Calculated properties

MgCoP2O7 in No. 5; r2SCAN+U; magnitude of CQ(Co): 107 MHz; highest-frequency Co NQR line: 22.3 MHz; zz component of the P electric-field-gradient tensor in its principal axis system: 6.62 ×10²¹ V/m²; η of the EFG at P: 0.06
BiCr2TaO8 in Cmmm; HSE; computed bandgap energy: 1.32 eV
LaNi2Zn in No. 59; r²SCAN; lightness (L*): 80; a* coordinate in CIELAB color space: 0.00; CIE b*: 3; C*: 3
Cr4RhPd in No. 216; r²SCAN; lightness (L*): 81; a* coordinate in CIELAB color space: 0.00; CIE b*: 1; C*: 1
VP4O12 in No. 60; r2SCAN+U shifted to the HSE06 gap; zero-frequency electronic refractive index: 1.67; high-frequency relative permittivity: 2.78; refractive index at 589 nm: 1.70; zero-frequency electronic birefringence Δn(0): 0.089; refractive-index anisotropy at 589 nm: 0.107; Abbe number: 22
ordered SrTe0.5Se0.5 in No. 166; r2SCAN+rVV10; basal-plane hole effective mass: 0.59 m₀; mh* along c: 1.0 m₀
TiNbP in No. 62; r²SCAN; real part ε1 of the complex permittivity for 633 nm light: 1.3; optical dielectric constant (imaginary part, 633 nm): 23
YZrAs in No. 139; r²SCAN; nearest-neighbour Zr–Zr distance: 2.89 Å; Zr–As nearest-neighbor distance: 2.92 Å; Y–As nearest-neighbor distance: 2.98 Å
tetragonal tungsten bronze NaBa2Nb5O15 in No. 100; r²SCAN; average QTAIM charge of Na: 0.91 e; average QTAIM charge of Ba: 1.66 e; average QTAIM charge of Nb: 2.88 e; average QTAIM charge of O: -1.24 e
DyCo(CN)6 in No. 194; r²SCAN; average QTAIM atomic volume of Dy: 15.1 Å^3; average QTAIM atomic volume of Co: 7.7 Å^3; average QTAIM atomic volume of C: 10.4 Å^3; average QTAIM atomic volume of N: 21.6 Å^3
Ba5SnI4 in I4/m, 119Sn Mössbauer spectrum; r2SCAN+rVV10; Sn IS vs. CaSnO3 or SnO2: 1.99 mm/s; Sn quadrupole splitting: -0.42 mm/s; zz component of the Sn electric-field-gradient tensor in its principal axis system: 5.08 ×10²¹ V/m²; η of the EFG at Sn: 0.00
Nb4In2CN in No. 164; r²SCAN; reflectivity for light of wavelength 450 nm: 50 %; reflectivity for light of wavelength 550 nm: 47 %; reflectivity for light of wavelength 633 nm: 48 %; reflectivity for light of wavelength 650 nm: 48 %
B2 YbMg; r²SCAN; 5d-projected local density of states at the Fermi level per eV per ytterbium atom: 1.00; 4f-projected local density of states at the Fermi level per eV per ytterbium atom: 0.87
Ta3Ni20B6 in No. 225; r²SCAN; small-sphere absorption in water over the 400–700 nm range: 12 μm²/μm³; small-sphere absorption in water over the 700–1350 nm range: 3.8 μm²/μm³
Ca4MgIn in No. 12; r²SCAN; stiffness matrix element C44: 23.4 GPa; stiffness matrix element C55: 21.9 GPa; stiffness matrix element C66: 24.3 GPa; stiffness matrix element C15: -8.6 GPa; stiffness matrix element C25: 3.0 GPa; stiffness matrix element C35: 4.6 GPa
Ta4RhC2 in No. 63; r²SCAN; Ta–C nearest-neighbor distance: 2.18 Å; Ta–Rh nearest-neighbor distance: 2.58 Å